First-principles data

orthorhombic Ti₄TaB₆ [Cmmm] / DFT-r2SCAN (remark: metallic, and in good metals electrons carry most of the heat) / Pugh's ratio B/G: 1.09 / longitudinal sound velocity vL: 9.04 km s⁻¹ / transverse sound velocity: 5.80 km s⁻¹ / mean sound speed: 6.37 km s⁻¹ / Debye temperature: 877 K / minimum phonon thermal conductivity: 2.5 W/m·K
monoclinic K₃AsBr₆ [P2₁/c] / DFT-HSE06 / calculated direct band gap: 3.95 eV / calculated E_gap with SO coupling: 3.78 eV
monoclinic Tl₂Cu₂ThSe₄ [C2/m] / r2SCAN+rVV10 / calculated direct band gap: 1.21 eV / calculated E_gap with SO coupling: 1.07 eV
tetragonal NbCo₂Ir [P4/mmm] / DFT-r2SCAN / magnetization: 0.36 T / spin polarisation P(EF): -63 %
triclinic C₁₅H₁₈N₂O₄ [P-1] / r2SCAN+rVV10 / average partial charge on carbon by Bader partitioning: 0.35 e / average partial charge on hydrogen by Bader partitioning: 0.06 e / average partial charge on oxygen by Bader partitioning: -1.07 e / average partial charge on nitrogen by Bader partitioning: -0.97 e
triclinic CsH₂TeCl₈ [P-1] / r2SCAN+rVV10 / zz component of the Cs electric-field-gradient tensor in its principal axis system: 2.25 ×10²¹ V/m² / EFG asymmetry parameter η at the Cs site: 0.68 / magnitude of e²qQ/h at the Cs site: 0.187 MHz / position of the highest-frequency peak in the cesium NQR spectrum: 0.038 MHz / zz component of the H electric-field-gradient tensor in its principal axis system: 2.25 ×10²¹ V/m² / EFG asymmetry parameter η at the H site: 0.01
rhombohedral Y₂Rh₂Cu₁₅ [R-3m] / DFT-r2SCAN / formation energy per atom: -0.16 eV atom⁻¹
YNi4Pt8 [I4/mmm] / DFT-r2SCAN / nearest-neighbour spacing d(Ni–Ni): 2.53 Å / shortest Ni–Pt distance: 2.54 Å / shortest Y–Pt distance: 2.98 Å
tetragonal ZrPtAu [I4mm] / DFT-r2SCAN / imaginary part of the dielectric constant due to interband transitions at 3 eV: 14 / imaginary part of the dielectric constant due to interband transitions at 5 eV: 16
Ca2LaZn2 [P4/mbm] / DFT-r2SCAN / CIELAB lightness L*: 83 / a* coordinate in CIELAB color space: -3 / b* (CIELAB color): 9 / colour coordinate C* (CIELAB): 10
orthorhombic SrTe₂F₁₁ [Ibam] / DFT-r2SCAN / average partial charge on strontium by Bader partitioning: 1.78 e / average partial charge on tellurium by Bader partitioning: 3.01 e / average partial charge on fluorine by Bader partitioning: -0.71 e
TiTaRh2 [P4/mmm] / DFT-r2SCAN / plasma frequency: 5.48 eV / RMS Fermi velocity: 4.67 ×10⁵ m/s / ρλ: 8.49 ×10⁻¹⁶ Ω m² / lowest plasma frequency ωp: 4.93 eV / maximum plasma frequency: 6.44 eV / ρλ along the most favorable axis: 6.34 ×10⁻¹⁶ Ω m²